DFT results

Cu native-oxide surrogate, Cu$_2$O(100) with 5.6 bridging OH per square nanometer, reaction C4H12NOSi* + H2O → C4H13NOSi + OH* at a full inhibitor layer of bis(dimethylamino)dimethylsilane (bound by SiMe2(NMe2)2 + H* → SiC4H12N* + C2H7N; 1.4 per nm²), lateral cell area: 1.43 nm² by rev-vdW-DF2//r2SCAN+rVV10 (remark: r2SCAN+rVV10 missed its lab check on layers' densities and losses) => ΔE$_{rxn}$ (separated reactants → adsorbed products) 0.76 eV, reaction energy to the fully separated products, referenced to the separated reactants 0.71 eV, gaseous product desorption energy -0.04 eV
ZnO (space group P63mc) doped with 2.6×10²¹ cm⁻³ Ca (6.25% of the Zn sublattice), neutral dopants in a periodic supercell, undoped r2SCAN lattice parameters, without SOC by TASK on r2SCAN geometries (remark: not checked against measurements) => impurity potential seen by electrons 1.05 eV from E$_C$ at a crystal momentum transfer of 0.60 Å⁻¹ (rms matrix element × V$_{cell}$) 50 eV Å³
gaseous MgCp(NHMe), name: (cyclopentadienyl)(methylamido)magnesium by r2SCAN-D4//ωB97X-D3(BJ) (remark: not checked against measurements) => IE_v 7.24 eV, ionization energy (adiabatic) 7.08 eV
H-terminated Si$_{0.75}$Ge$_{0.25}$(001)-(2×1), pseudomorphically strained to Si (−1.0%), reaction SiH2(g) + H* → SiH3* (insertion in a surface bond) at a surface Si atom, 2.36 nm² slab cell by r2SCAN+rVV10 (remark: one random arrangement of the alloy) => Si–Si distance for the bond formed in the reaction, in the product 2.33 angstrom, bond distance of the new Si-H bond in the product state 1.49 angstrom
gaseous GaCl(OH), name: chloro(hydroxo)gallium by ωB97M-V//ωB97X-D3(BJ) (remark: not checked against measurements) => IE_v 9.09 eV, ionization energy (adiabatic) 7.96 eV, VEA 2.01 eV, adiabatic electron affinity E$_{ea}$ 2.72 eV, vertical detachment energy (VDE) of the anion 3.37 eV
Ti(CH3CH(CH3)O)4 adsorbed on Al-terminated Al3Ti(110) precovered with 5.9 CH3 per nm², simulation cell of 1.87 nm² in the surface plane by rev-vdW-DF2 (remark: this method missed its lab check on clean surfaces; an adsorbed state may be short-lived; it binds differently on the clean surface) => adsorption energy difference from the bare surface (positive if weaker) 2.44 eV
V_O near the orthorhombic Hf$_{0.5}$Zr$_{0.5}$O$_2$(100)/amorphous SiO$_2$ interface, in orthorhombic Hf$_{0.5}$Zr$_{0.5}$O$_2$, 0.3 Å from interface 1 by HSE06 (remark: one site in one model; shallow levels aren't counted) => lowest-energy charge state with the Fermi level at the valence-band maximum of orthorhombic Hf$_{0.5}$Zr$_{0.5}$O$_2$ 2 e, stable charge state (E$_F$ at CBM of orthorhombic Hf$_{0.5}$Zr$_{0.5}$O$_2$) -2 e
Si$_3$N$_4$(0001) (β phase, NH$_2$: 6.0 nm⁻², NH: 6.0 nm⁻²), O atom (in C5HF6O2, which has no bond to the surface; bonded to C; accepting an H bond from N; one of 2 alike) of reacted hexafluoroacetylacetone (enol) (split into C5HF6O2 (with no bond to the surface) and H (on N)), coverage 0.67 × 10¹⁴ cm⁻² by r2SCAN ΔSCF on r2SCAN+rVV10 geometries (remark: not checked against measurements; other products may be lower) => core-level O 1s binding-energy shift (relative to O bonded to C in gaseous Hhfac) -3.77 eV, initial-state part of the O 1s shift (relative to O bonded to C in gaseous Hhfac) -2.64 eV, final-state (screening) part of the O 1s shift (relative to O bonded to C in gaseous Hhfac) -1.13 eV
IGZO (space group P2/m, no. 10), W$_\text{In}$-Va$_\text{Ga}$ pair, ordered cations, ground-state configuration in each charge state by HSE06 (remark: the supercell may bias an open shell's anisotropy; it may have changed its form; not checked against measurements) => ΔE$_{form}$ at ε$_{vol}$ = +1.5% (hydrostatic), q = +2, E$_F$ at VBM -154 meV
Ga$_2$O$_3$ with an amorphous structure, O atom (bonded to 3 Ga at 1.83 to 1.93 Å) (the higher in coupling of 2 such), no defects, quench #2 by r2SCAN with semicore states (remark: such values missed their lab check; a learned potential made the glass) => C_Q(¹⁷O) 6.50 MHz
Ir(111)-(2×2) with 0.25 ML of O in fcc sites, O atom (bonded to C and Al, and to Ir of the surface) of intact adsorbed AlMe2(OiPr), coverage 0.98 × 10¹⁴ cm⁻² by PBEsol ΔSCF on r2SCAN+rVV10 geometries (remark: its lab check passed, but had no case like this; at best metastable, as a reacted form is lower) => E$_B$(O 1s) (E$_F$ = 0, calibrated to one experimental line) 530.76 eV
the reaction P(CH3)3* → P(CH3)2* + CH3* on Al-terminated θ-CuAl2(001) by harmonic transition-state theory on r2SCAN+rVV10//rev-vdW-DF2 (remark: the same calculation in rev-vdW-DF2 missed its lab check on barriers) => log10 of the forward rate coefficient in s⁻¹ at 200 °C -4.5, log10 of the forward rate coefficient in s⁻¹ at 300 °C -1.4, log10 of the forward rate coefficient in s⁻¹ at 400 °C 0.8, log₁₀(k_−1/s⁻¹), reverse step, per site with θ = 1 for each reacting adsorbate, T = 300 °C -3.7, base-10 logarithm of the reactive sticking coefficient at 300 °C -6.6